AgCO3 [#63] was studied in r²SCAN, where its calculated band gap equals 0.0 eV.
Within GW (G0W0 from r2SCAN), LuWO4Cl [P-1] is found to have a calculated band gap of 6.3 eV.
Co4CrMn3S8 [#81] was studied in HSE, where its calculated band gap equals 1.4 eV.
LiS2Sb [#148] was studied in HSE, where its calculated band gap equals 1.8 eV.